Task: estimate the r2SCAN meta-GGA result for the (101) surface of B27-TiB.
Answer: surface energy σ 3.04 J/m²